First-principles data

Zn6Pt4ScY in Immm, #71 by WC (remark: doubtful: it includes the strain energy of another functional's geometry) -> energy of mixing from ScPt2Zn3 and YPt2Zn3 in the P6/mmm structure 3.779 meV/atom